Crystal, Symmetry, Theory, Energy of mixing from PtCu3 and NiCu3 in the Pm-3m structure [meV/atom]
NiPtCu₆, P4/mmm, EAM (force field), 4.533